formula; system; method; remark; result
interstitial H near the interface of Si₃N₄ on the polar faces of Al₀.₂₅Ga₀.₇₅N; 5.7 Å into the amorphous Si3N4 from interface 2, the N face, (000-1), of Al0.25Ga0.75N against Si3N4, bonded to 1 N at charge +1, bonded to 1 Si at charge -1, Fermi level at the VBM of Al0.25Ga0.75N, against H2 molecules; HISS; "one site in one model; the defect moves or rebonds away from this site; its depth differs with its charge; not checked against measurements"; defect formation energy in charge state -1 3.15 eV
freestanding HfO₂ membrane with (111) faces and 5 cation layers, derived from the polar oIII polymorph (Pca2_1); P ∥ c, 1×2 cell, 1 O²⁻ moved (P− face → P+ face) per 90 Å²; r2SCAN+rVV10; not checked against measurements; "in-plane surface stress τ in the direction of the 7.11 Å cell vector (positive in tension) 4.30 N/m; surface stress in the in-plane direction orthogonal to the 7.11 Å edge of the surface cell (positive values tensile) 2.91 N/m; absolute shear surface stress along the 7.11 Å lattice vector 0.06 N/m"
clean Al(100) surface after addition of 3.1 Cl/nm²; recoil ejection of AlCl from the surface, kick along the outward normal to the group fragment of 1 Al and 1 Cl as a whole, which has 1 Al-Al and 2 Al-Cl bonds to the surface and whose Al lies 1.87 Å below the highest atom, 1.27 nm² cell at 0 K, one trajectory after a recoil of 5.009 eV; r2SCAN molecular dynamics; -; "greatest force pulling the fragment of 1 Al and 1 Cl back 2.67 eV/Å; rise of the fragment of 1 Al and 1 Cl at the greatest force 0.96 Å; angle of its flight from the normal (as the fragment of 1 Al and 1 Cl comes clear) 39 degrees; kinetic energy of its lateral motion (as the fragment of 1 Al and 1 Cl comes clear) 0.05 eV; kinetic energy of its rotation and vibration (as the fragment of 1 Al and 1 Cl comes clear) 0.29 eV; kinetic energy of the slab (as the fragment of 1 Al and 1 Cl comes clear) 0.51 eV"
aqueous-phase reaction of OH⁻ with GeH₂(GeH₃)-GeH₃ (Ge cluster model) that breaks the Ge-Ge bond; microsolvated by 2 additional H2O, c(etchant) = 1 mol/L, direct path without an adduct; PBE0-D3(BJ)/SMD//B3LYP-D4; "this method missed its lab check; no saddle was found, so a constrained structure stands in for it"; free energy of the first transition state (Ge–O bond formation, Ge–Ge bond breaking and hydrogen transfer) with respect to the isolated reactants at 25 °C 86.6 kJ mol⁻¹